Calculations on B1 CsF (+2.25% biaxial strain in the (001) plane, other dimensions held) with DFT-r2SCAN yield a hole effective mass m_h* harmonically averaged over directions of 2.027 m0, an E(ε) − E(0) of 4.032 meV per atom and an average in-plane stress (σ_xx + σ_yy)/2 (tensile > 0) of 1.240 GPa. With DFT-r2SCAN, we obtain for Cl1 Hg1 I2 [P1] (remark: doubtful) a hole effective mass m_h* harmonically averaged over directions of 2.199 m0. Calculations on As2 Ca2 Cd1 Mg1 Sb2 Sr2 [Cm] with DFT-PBEsol yield a hole effective mass m_h* harmonically averaged over directions of 0.351 m0, a Voigt–Reuss–Hill shear modulus of 24.50 GPa, a Young's modulus (Voigt–Reuss–Hill average) of 61.19 GPa, a maximum zone-centre vibrational frequency of the computational cell of 270.0 cm-1, an E_mix (ref. SrCaMgAsSb and SrCaCdAsSb, both Cmc21) of 0.207 meV per atom and a Poisson's ratio (Hill) of 0.249. With DFT-PBEsol, we obtain for Ca2 P2 Sr1 [P-3m1] a hole effective mass m_h* harmonically averaged over directions of 0.679 m0, a Voigt–Reuss–Hill shear modulus of 23.86 GPa, a Young's modulus (Voigt–Reuss–Hill average) of 60.55 GPa, a single-crystal elastic constant C11 of 79.87 GPa and a single-crystal elastic constant C12 of 36.23 GPa. Calculations on F6 Ta1 Tl1 [R-3m] with DFT-r2SCAN yield a hole effective mass m_h* harmonically averaged over directions of 1.407 m0. With DFT-r2SCAN, we obtain for K1 Sb1 Sr1 [P4/nmm] (remark: doubtful) a hole effective mass m_h* harmonically averaged over directions of 1.030 m0. Calculations on B2 Ca1 S6 Si1 [P1] with DFT-r2SCAN (remark: doubtful) yield a hole effective mass m_h* harmonically averaged over directions of 1.081 m0. Calculations on Ir1 Mg1 Sc1 Sn1 [F-43m] with MS0 yield a hole effective mass m_h* harmonically averaged over directions of 0.393 m0. With GLLB-SC, we obtain for ordered CdAs0.75P1.25 [P2] (remark: doubtful) a hole effective mass m_h* harmonically averaged over directions of 0.700 m0. With r2SCAN+D4, we obtain for Ag1 Lu1 S3 Sr1 [Cmcm] a hole effective mass m_h* harmonically averaged over directions of 0.616 m0. With DFT-r2SCAN, we obtain for Al1 Au1 Cd2 S4 [I-42m] (remark: doubtful) a hole effective mass m_h* harmonically averaged over directions of 1.420 m0. With DFT-r2SCAN, we obtain for Cs1 Te2 Y1 [P-3m1] a hole effective mass m_h* harmonically averaged over directions of 0.380 m0.